First-principles data

PBEsol on HSE06 geometries gives the point defect V_As in ZB gallium(III) arsenide (charge +2, spin 1/2, about C3v symmetry, nucleus: As with 4 Ga at 2.45 to 2.46 Å, 6.02 Å from the atom with the most spin, mean of 3 alike) (remark: this charge is never the stable one; the isotropic part lacks core polarization; in a test radical the isotropic part was over 25% off the all-electron value) an A_iso(⁷⁵As) of 8.58 MHz and a ⁷⁵As anisotropic HFCC (A∥ − A_iso)/2 of 3.28 MHz.